DFT results

- amorphous SiO₂ with an OH coverage of 4.1 nm⁻², etch step (*O)2Si(OH)2 + HF(g) + H2O(g) → (*O)SiF(OH)2 + *OH + H2O(g) (HF breaking the Si-O back bond, with H2O as the proton's relay), four-coordinate silicon site, initial bond distances to oxygen 1.60, 1.63, 1.64 and 1.64 Å, 1.45 nm² cell: RPBE//r2SCAN+rVV10 (remark: not checked against measurements; a better way to the gas may need less; one patch of a glass that a learned potential made; one site of one small amorphous model; the surface is metastable, as it has a lower form) energy of the desorbed gaseous product relative to its adsorbed state 0.25 eV
- β-Si₃N₄(0001) (NH₂: 6.0/nm², NH: 6.0/nm²), reaction N-H* + N-B(NH2)2* → (N)2B(NH2)* + NH3 (condensation; following N-H* + BCl3 → N-BCl2* + HCl and then N-BCl2* + NH3 → N-BCl(NH2)* + HCl and then N-BCl(NH2)* + NH3 → N-B(NH2)2* + HCl; the grafted B is bonded to one NH of the surface), in-plane supercell area of 1.50 nm²: r2SCAN+rVV10 (remark: not checked against measurements; includes a rearrangement after desorption) energy change on desorption of the product molecule (adsorbed → gas) -0.12 eV